| compound | space group | functional | net moment [μB per atom] |
|---|---|---|---|
| Rb2Ga12Se13 | Amm2 | r²SCAN+rVV10 | 0.00 |